With r2SCAN+D4, we obtain for an AgHg₂BSe₄(1 0 0) slab (No. 82) (14.4 Å thick film) an electron affinity of 5.2 eV.
Calculations on a neutral Se vacancy (next to 1 Cu and 3 Mn) in CuMn4GaSe8 (I-4m2) (28-atom cell) with PBEsol yield a density of states within about 0.4 eV of the Fermi level of 0.621 states/eV per atom, a spin polarisation near the Fermi level of -15.84 %, a net spin moment of the cell of 27.88 μB and a largest spin moment on one atom of 3.691 μB.
With PBEsol, we obtain for a CaZnGe(112̄0) slab (No. 194) (4.2 Å thick film) (remark: doubtful) a density of states within about 0.2 eV of the Fermi level of 0.301 states/eV per atom.
Calculations on a 2D form of SnPtSSe₃ (No. 8) (thickness 1 layer) with rev-vdW-DF2 (remark: doubtful) yield an electron affinity of 5.0 eV.
With PBEsol, we obtain for Ag substituting for Fe in Rb2FeSe2O6 (R-3m) (1 in 4) a net spin moment of the cell of 13 μB and a largest spin moment on one atom of 3.659 μB.
With r²SCAN, we obtain for a KInS(0 0 1) slab (No. 63) (15.0 Å thick film) a mean distance to the nearest neighbour of 2.775 Å, a distance between the film's outermost nuclei of 12.44 Å and a shortest distance between two atoms of 2.598 Å.
With r²SCAN, we obtain for a Ta₅Mo₃(0 1 0) slab (No. 12) (6.4 Å thick film) a surface energy of 3.4 J/m2.
Calculations on a substitutional Bi impurity at the Sn site (site 1 of 2) in CaRu₄Sn₆ (No. 121) (1 of 18 replaced) with r²SCAN yield a substitution energy of 0.2 eV.
Calculations on a neutral H interstitial in WMo2VSe8 (Pmm2) (24-atom cell, from the pure elements) with optB88-vdW yield a formation energy of -0.1 eV.
Calculations on MoOBr4 (I4) with PBEsol+DMFT yield a largest lasting moment of a d shell in the paramagnet of 0.027 μB and a largest instantaneous moment of a d shell of 1.689 μB.
With r2SCAN+rVV10, we obtain for a neutral native Ta interstitial in TaNb₂WSe₈ (No. 25) (24-atom host supercell, chemical potentials taken from the elemental phases) a formation energy of -0.4 eV.
Calculations on GeSiCSn (Cm) with r²SCAN yield a lattice constant a of 18.71 Å, a lattice constant b of 3.758 Å, a lattice constant c of 6.471 Å and a β of the conventional cell of 107.6 °.